First-principles data

stepped Si(001)-(2×1) with rebonded SB steps, H-terminated except at the reaction site, reaction GeH3SiH3(g) → GeH2SiH3* + H* (dissociative adsorption) at two neighbouring rebonded atoms at a step's foot (bare Si and bare Si), 4.73 nm² supercell / RPBE//r²SCAN+rVV10 (remark: r2SCAN+rVV10 missed its lab check on barriers) / transition-state energy relative to the adsorbed state 0.03 eV / transition state energy with respect to the isolated reactants 0.09 eV / reverse barrier 2.22 eV / energetic span of the reaction path (largest rise from any state to a later one) 0.09 eV
methylated amorphous SiO2 with 2.8 Si-CH3/nm² and 1.4 OH/nm² (model of SiOCH), reaction OH* + FC6H4NH2 → C6H5FN* + H2O, surface cell area 1.45 nm² / r²SCAN+rVV10 (remark: this method missed its lab check on barriers; one patch of a glass that a learned potential made; the slab may have a lower form) / ΔE‡ (from the adsorbed state) 1.80 eV / TS energy relative to separated reactants 0.86 eV
clean W(110), reaction SiMe(NMe2)3 → SiMe(NMe2)2* + NMe2* (SiMe(NMe2)3 = tris(dimethylamino)(methyl)silane), surface cell area 1.13 nm² / rev-vdW-DF2//r²SCAN+rVV10 (remark: r2SCAN+rVV10 missed its lab check on barriers) / ΔE‡ (from the adsorbed state) 0.05 eV / TS energy relative to separated reactants -1.56 eV
adsorbate-free Si(001)-(2×1), reaction Si2H6(g) → Si2H5* + H* (dissociative adsorption; Si2H5 goes to the Ge atom and H to the Si atom) at neighbouring atoms of two dimers in one row (bare Si and bare Ge), 2.36 nm² supercell / HSE06-D3(BJ)//r²SCAN+rVV10 (remark: r2SCAN+rVV10 missed its lab check on barriers; a state with two lone dangling bonds may have a lower, spin-polarized form) / transition-state energy relative to the adsorbed state 0.56 eV / transition state energy with respect to the isolated reactants -0.25 eV / reverse barrier 1.93 eV / energetic span of the reaction path (largest rise from any state to a later one) 0.56 eV
OH-terminated 4H-SiC(0001) (one OH per surface Si atom), reaction Mo(CO)6 → Mo(CO)5* + CO, surface cell area 0.98 nm² / optB88-vdW//r²SCAN+rVV10 (remark: r2SCAN+rVV10 missed its lab check on barriers; on the hexagonally stacked one of this polytype's two terraces) / ΔE‡ (from the adsorbed state) 1.43 eV / TS energy relative to separated reactants 0.93 eV
amorphous Si3N4, surface groups: 4.3 NH2/nm² + 4.3 NH/nm², reaction Ru(dmbd)(CO)3 → Ru(dmbd)(CO)2* + CO (Ru(dmbd)(CO)3 = tricarbonyl(2,3-dimethylbutadiene)ruthenium), surface cell area 1.16 nm² / HSE06-D3(BJ)//r²SCAN+rVV10 (remark: r2SCAN+rVV10 missed its lab check on barriers; its edge-sharing tetrahedra may be unusually reactive; one patch of a glass that a learned potential made; the slab has a lower form) / ΔE‡ (from the adsorbed state) 1.92 eV / TS energy relative to separated reactants 1.04 eV
Pt(111) at a terrace loading of 0.9 Cl/nm², etch step *PtCl3 + *Cl → PtCl4(g) (the Pt is an adatom, and takes Cl from the terrace), 1.07 nm² supercell / RPBE//r²SCAN+rVV10 (remark: not checked against measurements; its electronic state is in doubt) / activation energy 0.56 eV / reverse activation energy from the adsorbed products 0.30 eV